Calculated properties

α-cristobalite SiO<sub>2</sub>(101) slab with single (Q3) silanols at a coverage of 4.9 nm⁻², C atom (in C6H16NSi; bonded to 2 H, N and C; one of 2 alike) of the adsorbed product of the step O-H* + SiMe3(NEt2) → O-SiMe2(NEt2)* + CH4, surface coverage 0.61 nm⁻² | r2SCAN+rVV10 (remark: the product may have lower forms) | shortest C–H bond: 1.09 Å | longest C–H bond length: 1.10 Å | carbon–nitrogen bond length: 1.49 Å | C-C bond distance: 1.52 Å | Δz above the uppermost heavy atom of the adsorbate-free surface: 1.8 Å
monoclinic HfO<sub>2</sub>, Zr<sub>Hf</sub>–H<sub>i</sub> complex, net magnetization 1 μB (q = 0), 0 μB (q = -1), metastable geometry for q = 0 | DD-r2SCAN (remark: one charge is never the lowest (negative U)) | generalised configuration coordinate offset ΔQ between the 0 and -1 charge states: 3.20 amu^½ Å | largest shift in atomic position between the relaxed 0 and -1 charge states: 0.56 Å
3C-SiC (space group F-43m), Ru on C's site, neutral | PBEsol (partly with r2SCAN force constants) + T-matrix and Boltzmann transport (remark: the same calculation in r2SCAN missed its lab check; may not be converged in the phonon mesh; from a small supercell, whose images affect the defect strongly) | number density of defects degrading the 300 K lattice thermal conductivity by 10%: 3.5e+18 cm^-3 | number density of defects degrading the 300 K lattice thermal conductivity by 50%: 5.2e+19 cm^-3
Si, In<sub>Si</sub>, charge 0, spin 1/2, about Cs symmetry, nucleus: Si with 3 Si at 2.33 to 2.35 Å and 1 In at 2.53 Å, 4.13 Å from the atom with the most spin, mean of 2 alike | r2SCAN on HSE06 geometries (remark: the cell is far too small for this state; the isotropic part lacks core polarization) | ²⁹Si isotropic hyperfine coupling constant: -2.49 MHz | axial spin-dipolar term b of the ²⁹Si A-tensor (A∥ = a<sub>iso</sub> + 2b): -3.11 MHz
reaction cyclo[C(CH2CH3)CH2CH2CHCH]* → EtCpH* + H* on Si-terminated IrSi(011) (axes b < a < c), EtCpH: 1-ethylcyclopentadiene | optB88-vdW//rev-vdW-DF2 (remark: not checked against measurements) | energy change of the surface reaction, each species adsorbed on its own: 0.14 eV
bare Ru(0001) surface, reaction Si(OH)(OtBu)3 → Si(OtBu)3* + OH* (Si(OH)(OtBu)3 = tris(tert-butoxy)(hydroxy)silane), at a gas pressure of 10 Pa, in a 1.01 nm² simulation cell | transition-state theory on r2SCAN+rVV10 (remark: this method missed its lab check on sticking probabilities; a lower path may exist; crowded by its periodic images; with estimated vibrations) | log10 of the forward prefactor in s⁻¹ at 250 °C, with the adsorbed state as the initial state: 10.3 | log10 of the surface reaction rate constant relative to the adsorbed state, k in s⁻¹, T = 250 °C: 3.2
SiF<sub>4</sub>* → SiF<sub>3</sub>* + F* on Ir(211) precovered with 16.4 Si/nm², in-plane cell area 1.09 nm² | RPBE//rev-vdW-DF2 (remark: the surface itself rearranges; the layer rearranges into a lower form than its reference; the layer is metastable) | barrier height from the adsorbed reactant to the transition state: 1.12 eV | E<sub>a</sub> of the reverse step, with the products adsorbed apart as the reference: 1.72 eV
co-substituted layered hexagonal Al<sub>0.67</sub>Sc<sub>0.33</sub>N (no buckling allowed) with Be at a cation fraction of 4.17% and O at an anion fraction of 4.17%, 0 GPa, Al<sub>30</sub>Sc<sub>16</sub>Be<sub>2</sub>N<sub>46</sub>O<sub>2</sub> quasirandom supercell, single configuration | HSE06 on r2SCAN+rVV10 geometries (remark: not checked against measurements) | relative energy with respect to the wurtzite phase: 89.3 meV per formula unit
β-Si3N4 (space group P63/m), Al on Si's site next to C on N's site, charge +1, spin 1/2, on the N site with 3 Si at a mean 1.73 Å, about C1 symmetry, nucleus: Si with 4 N at 1.67 to 1.96 Å, 2.86 Å from the atom with the most spin | r2SCAN on HSE06 geometries | Voronoi spin population of the atom: 0.018 electrons
rutile (TiO<sub>2</sub>), Ga<sub>Ti</sub>, charge 0, spin 1/2, about C1 symmetry, nucleus: O with 1 Ga at 2.04 Å and 2 Ti at 2.14 Å, with the most spin | HSE06 | ¹⁷O principal hyperfine coupling constant (smallest in magnitude): 78.3 MHz | ¹⁷O principal hyperfine coupling constant (middle by magnitude): 79.2 MHz | largest-magnitude principal value of the ¹⁷O hyperfine tensor: -315 MHz | core contribution to the ¹⁷O Fermi contact term: 113 MHz
crystalline Si<sub>3</sub>Ge (P-4m2) with 3.8×10²⁰ cm⁻³ of Ga impurities at 3.12% Ge-site occupancy, long-range-ordered alloy, regularly spaced neutral dopants, constrained to the pristine r2SCAN cell, no SO coupling | LAK on r2SCAN geometries (remark: the same calculation in HSE06 missed its lab check) | calculated doping-induced band gap change between the host-like band edges: -0.041 eV
the 180° domain wall on (11-20) in wurtzite Al0.750Gd0.250N, the armchair inversion boundary, one random arrangement of 240 sites | LDA on r2SCAN+rVV10 geometries (remark: not checked against measurements) | areal energy density of the domain wall: 235 mJ/m² | average activation energy per unit wall area for moving a flat domain wall by one step: 176 mJ/m²
atomic Si on the ferromagnetic Co(0001) surface, Si areal density 2.1 nm⁻², minimum-energy site | rev-vdW-DF2 | z(Si) − z(top atoms of clean surface): 1.69 Å | distance from the silicon atom to its nearest cobalt neighbor: 2.25 Å | Si Bader charge: 0.38 e | change in the slab's magnetic moment: -1.2 μB
Si<sub>0.5</sub>Ge<sub>0.5</sub>(100)-(2×1), with one H on each dimer atom, etch step (*Ge)GeF3 + HF(g) → *GeH + GeF4(g) (HF breaking the last Ge-Ge back bond; once the site has reacted with 2 HF), surface area of 1.22 nm² per cell | r2SCAN+rVV10 (remark: one random arrangement of the alloy) | ΔE<sub>ZPE</sub> for the barrier measured from the adsorbed state: -0.15 eV | change in zero-point energy from the separated reactants to the transition state: -0.08 eV | ΔZPE of adsorption before reaction: 0.08 eV | ZPE correction to the reaction energy (separated reactants → separated products): 0.00 eV
one Ta atom on free-standing monolayer 1H-MoS2 with three empty S columns about one ring | HSE06+rVV10 on r2SCAN+rVV10 geometries (remark: not checked against measurements; leaving the opening costs more) | activation energy for penetration of the sheet from the site where it lands: 2.32 eV | through-plane migration barrier across the sheet from the deepest site: 2.34 eV
MgO (space group Fm-3m), B on Mg's site next to interstitial H, charge 0, atom: O with 5 Mg at 1.95 to 2.07 Å, 2.1 Å from the defect | r2SCAN | O Bader charge q (ground state): -1.63 e | Δq<sub>Bader</sub>(O) relative to the pristine bulk: 0.04 e
the reaction SiH2Cl2* → SiHCl2* + H* on Ru/Si-terminated CsCl-type RuSi(110) | harmonic transition-state theory on optB88-vdW//rev-vdW-DF2 (remark: the same calculation in rev-vdW-DF2 missed its lab check on barriers; it probably has a faster way to split) | log10 of the forward rate constant in s⁻¹ at 200 °C: 10.8 | log10 of the forward rate constant in s⁻¹ at 300 °C: 11.3 | log10 of the forward rate constant in s⁻¹ at 400 °C: 11.7 | log₁₀(k_−1/s⁻¹), reverse step, per site with θ = 1 for each reacting adsorbate, T = 300 °C: 10.1 | log10 of the reactive sticking probability at 300 °C: 0.0
bare W(110) surface, methoxo(methyl)bis(methylcyclopentadienyl)hafnium adsorbed on a full inhibitor layer of ethanol (bound by EtOH → C2H5O* + ½ H2; 6.7 per nm²), less one molecule per cell,, A = 1.48 nm² per cell | r2SCAN+rVV10 (remark: the reference layer relaxed to a lower form) | nearest-neighbor distance from the molecule's Hf to inhibitor H: 3.34 Å | height of the precursor's Hf relative to the undisturbed layer's topmost non-H atom: 3.3 Å | Bader net charge of the adsorbate: 0.00 e
Pd6 cluster on Cu(111), most stable isomer not lying flat on the surface | r2SCAN+rVV10 | r<sub>min</sub>(Pd-Pd) within the cluster: 2.63 Å | shortest distance to a surface Cu atom: 2.41 Å | net Bader charge of the cluster: -0.85 e | μ<sub>spin</sub>(cluster), Hirshfeld: 0.0 μB | adhesion energy of the cluster to the support, without cluster relaxation energy (positive = attractive): 12.04 eV
polar orthorhombic (Pca21) Hf0.5Zr0.5O2 with Te on 12.5% of the cation sites, stress-free, one quasi-random Hf14Zr14Te4O64 cell, single domain, axis 1 the long one and 3 along the polarization as counted from fluorite | LDA (remark: not checked against measurements) | piezoelectric tensor component e<sub>31</sub>: -1.33 C/m2 | piezoelectric tensor component e<sub>32</sub>: -1.19 C/m2 | piezoelectric tensor component e<sub>15</sub>: -0.31 C/m2 | piezoelectric tensor component e<sub>24</sub>: 0.62 C/m2
non-crystalline Al<sub>2</sub>O<sub>3</sub> with 7.2 surface OH groups per square nanometer, bis(tert-butylimido)bis(dimethylamido)molybdenum adsorbed on a full inhibitor layer of ethanol (bound by EtOH + OH* → C2H5O* + H2O; 5.4 per nm²), less one molecule per cell,, at a gas pressure of 10 Pa, in a 1.11 nm² simulation cell | transition-state theory on rev-vdW-DF2//r2SCAN+rVV10 (remark: not checked against measurements; crowded by its periodic images; one patch of a glass that a learned potential made; the slab has a lower form; with estimated vibrations) | log10 of the equilibrium fractional coverage by the intact molecule at 250 °C, ignoring reactions: -8.1
YAl3N4 (space group Cm), Cr on Y's site, an ordered alloy, in the growth that favours it most, with chemical potentials relative to the elements of 0 eV for Cr and -2.17 eV for Y | r2SCAN with HSE06 band edges (remark: the host itself is unstable; the chemical potentials are unsure; not checked against measurements) | defect formation energy at the valence band maximum (q = +2): -4.32 eV | defect formation energy at the valence band maximum (q = +1): -3.29 eV | defect formation energy at the valence band maximum (q = 0): -0.74 eV | defect formation energy at the valence band maximum (q = -1): 2.67 eV | defect formation energy at the valence band maximum (q = -2): 7.02 eV | formation energy with the Fermi level at midgap: -1.44 eV
gas-phase reaction RhHI2 → RhI + HI | ωB97M-V//PBE0-D3(BJ) (remark: not checked against measurements; unsure, as CCSD(T) disagrees; a ground state's spin is unsure; spin-orbit coupling is treated only roughly) | reaction enthalpy change, ΔH<sub>rxn</sub> (298 K): 131.2 kJ/mol | Gibbs energy change on reaction at 298 K and 1 bar: 92 kJ/mol | Gibbs energy change on reaction at 500 K and 1 bar: 65 kJ/mol | Gibbs energy change on reaction at 700 K and 1 bar: 38 kJ/mol
gaseous RhI2, name: rhodium diiodide | binary-encounter-Bethe (BEB) theory on Hartree-Fock orbitals with an ωB97M-V threshold (remark: not checked against measurements; Hartree-Fock's electronic state may differ from DFT's; a ground state's spin is unsure) | total ionization cross section at an incident electron energy of 10 eV: 0.227 Å² | total ionization cross section at an incident electron energy of 12 eV: 1.79 Å² | total ionization cross section at an incident electron energy of 15 eV: 4.58 Å² | total ionization cross section at an incident electron energy of 20 eV: 8.21 Å² | total ionization cross section at an incident electron energy of 30 eV: 12.3 Å² | total ionization cross section at an incident electron energy of 50 eV: 14.7 Å²
free-standing (110) film of 3 cation layers cut from zinc blende (F-43m) AlN, indexed with a = 4.4 Å, b = 4.4 Å, c = 4.4 Å, no adsorbates | r2SCAN+rVV10 (remark: not checked against measurements) | cation interlayer distance d_1,2, counted from the surface and averaged over the two sides of the slab: 1.383 Å
the gas-phase dissociation OsOCl → OsO + Cl | r2SCAN-D4//ωB97X-D3(BJ) (remark: not checked against measurements; a ground state's spin is unsure; lacks the spin-orbit correction) | bond dissociation energy (BDE) at 0 K: 4.53 eV
reaction SiOCH(CH3)2* → CH3CH(CH3)O* + Si* on Si-terminated C49-TiSi2(021) (axes a < c < b) | rev-vdW-DF2 | oxygen-silicon distance in the activated complex (bond being broken): 2.17 Å | abs(ν<sub>imag</sub>) at the TS, rigid slab: 86 cm-1 | q<sub>ads</sub>(TS), net Bader charge: -0.75 e | ZPE difference between transition state and initial state: -0.03 eV
Al<sub>2</sub>Ca (space group No. 227), Va<sub>Al</sub> | PBEsol (remark: the same calculation in r2SCAN missed its lab check on diffusion in compounds) | defect formation energy (effective), E<sub>f</sub>^eff, for the on-stoichiometry crystal at 300 °C: 1.30 eV
amorphous indium gallium zinc oxide with an atomic ratio of In:Ga:Zn = 10:1:1, O atom (neighbours In at 2.11 Å (which has 6 O), In at 2.12 Å (4 O), Zn at 2.13 Å (4 O), In at 2.28 Å (3 O); 3.35 Å from the defect) at an O vacancy (charge 0; the missing O was bonded to 3 In; nearest metals In at 1.3 Å, In at 1.9 Å, In at 2.5 Å, In at 3.6 Å and In at 3.6 Å) | r2SCAN (remark: such values missed their lab check; a learned potential made the glass; includes a lasting rearrangement of the glass; the sign means little, as η is near 1) | oxygen-17 quadrupolar coupling C_Q: -2.41 MHz | asymmetry η<sub>Q</sub> of the quadrupole coupling tensor: 0.98
aqueous [TaO(OH)<sub>5</sub>]²⁻ ion, oct., spin mult. 1 | ωB97M-V/SMD//B3LYP-D4 with 12 explicit outer waters | ⟨Σq_IAO⟩ of the outer waters: -0.68 e
aqueous oxidation of the Si-H bond of Si(BH3⁻)(SiH3)(OH)-H (a cluster model of silicon with boron) by HO2⁻, explicit solvation by 3 extra waters, 1 molar etchant, oxidation in more than one elementary step | DLPNO-CCSD(T)/CBS//B3LYP-D4 plus ωB97M-V/SMD solvation (remark: this method missed its lab check; continuum solvation is poor at so high a charge) | ΔG(separated reactants → reactant complex) at 25 °C: 17.2 kJ/mol | ΔG<sub>TS1</sub> relative to the sum of the isolated reactants (Si–O bond making, T = 25 °C): 46.9 kJ/mol | free energy ΔG of the reaction intermediate referenced to infinitely separated reactants (adduct, 25 °C): 43.5 kJ/mol | second transition-state free energy at 25 °C for oxygen–hydrogen bond formation with hydrogen transfer and cleavage of the Si–H and O–O bonds, referenced to infinitely separated reactants: 85.0 kJ/mol | Gibbs energy ΔG of the post-reactive complex relative to the reactants at infinite separation (25 °C): -429.5 kJ/mol
reaction Ni(CO)3* → Ni(CO)2* + CO* on Al/Ni-terminated NiAl(110) precovered with 5.3 Al(CH3) per nm², in-plane cell area 0.94 nm² | optB88-vdW//rev-vdW-DF2 (remark: this method puts whole depositions too far uphill) | energy change of the surface reaction, each species adsorbed on its own: -0.77 eV